| compound | space group | functional | result |
|---|---|---|---|
| VNi<sub>3</sub>O<sub>5</sub> | P2/m | r2SCAN+U | heat of formation -1.62 eV/atom |
| WAlO<sub>3</sub> | R-3 | DFT (r2SCAN) | B<sub>0</sub> 277 GPa |